Zn₄OTeS₂ in P4̄2m, No. 111 by DFT (LDA) (remark: doubtful: it includes the strain energy of another functional's geometry) => mixing energy relative to Zn₄OS₃ and Zn₄OTe₃ in the P4̄3m structure 47.27 meV/atom